Experimentally, bulk UIr3 (AuCu3 type, Pm-3m) has a band gap of 0 eV (a metal, no gap). HSE gives the (111) surface of UIr3 (space group Pm-3m) (4.6 Å film) a theoretical band gap of 0.00 eV.

HSE predicts that the (110) cubic TaMoNiAl surface (space group F-43m) (film thickness 4.3 Å) has a work function of 4.42 eV.